Simulation summary

non-SCC DFTB+LJ (tight binding) run on molybdenum(IV) sulfide (MoS₂), 2D sheet, isotropic in-plane strain of -1.2% finished: m_h* (harmonic average over directions) = 0.786 mₑ, E(ε) − E(0) = 5.682 meV per atom, mean normal membrane stress (tension positive) = -2.430 N/m
DFT-PBE run on LiBaB₃S₆ in Cc, No. 9 finished: m_h* (harmonic average over directions) = 1.818 mₑ
DFT-PBEsol run on Ga₃P₂As in Cc, No. 9, -3% biaxial (001) strain at constant perpendicular cell length finished: m_h* (harmonic average over directions) = 0.197 mₑ, E(ε) − E(0) = 26.22 meV per atom, avg. in-plane stress (+ = tension) = -6.960 GPa
PW91 run on Cu₂PbO₂ in C2/c, No. 15, +2.25% [001]/[010] shear strain finished: m_h* (harmonic average over directions) = 1.470 mₑ, E(ε) − E(0) = 0.277 meV per atom, shear stress σ_s = 0.271 GPa
DFT-r2SCAN run on pyrochlore indium germanate, under biaxial strain of +1% in the (001) plane (remark: doubtful) finished: m_h* (harmonic average over directions) = 1.794 mₑ
DFT-PBEsol run on Hf3TiO8 in Amm2 (remark: doubtful) finished: m_h* (harmonic average over directions) = 1.511 mₑ
GFN1-xTB (tight binding) run on WMoS3Se, sheet (remark: doubtful) finished: m_h* (harmonic average over directions) = 1.488 mₑ
DFT-PBEsol run on KLuHf₂O₆ in Amm2, No. 38, pressure: 8 GPa finished: m_h* (harmonic average over directions) = 1.605 mₑ
optB86b-vdW run on ordered Ga₀.₇₅Al₀.₂₅N in Pm, No. 6 finished: m_h* (harmonic average over directions) = 0.603 mₑ
DFT-PBE run on Ga3AlP3As in Cm, +1% biaxial strain in the (001) plane finished: m_h* (harmonic average over directions) = 0.199 mₑ, E(ε) − E(0) = 1.779 meV per atom, avg. in-plane stress (+ = tension) = 1.404 GPa
DFT-PBEsol run on O3-sodium cobalt oxide, uniaxial strain ε = +3% along [11̄00] (remark: doubtful) finished: m_h* (harmonic average over directions) = 4.934 mₑ
DFT-PBEsol run on Zn₃WN₄ in P2₁, No. 4 finished: m_h* (harmonic average over directions) = 0.957 mₑ, relative energy E_rel (reference: Pmn21 ordering) = 163.2 meV per atom
DFT-r2SCAN run on SnSSe, 2D sheet finished: m_h* (harmonic average over directions) = 0.396 mₑ
DFT-PBE run on ordered In₀.₄Al₀.₆As in R3m, No. 160, under biaxial strain of +1% in the (0001) plane finished: m_h* (harmonic average over directions) = 0.161 mₑ
DFT-PBEsol run on B-Nb2O5 in C2/c, -0.8% uniaxial strain along [010] finished: m_h* (harmonic average over directions) = 3.832 mₑ, E(ε) − E(0) = 0.347 meV per atom, σ (uniaxial, tension positive) = -1.178 GPa
WC run on HfSiC₂ in P3m1, No. 156, fixed TiSiC₂ cell finished: m_h* (harmonic average over directions) = 1.645 mₑ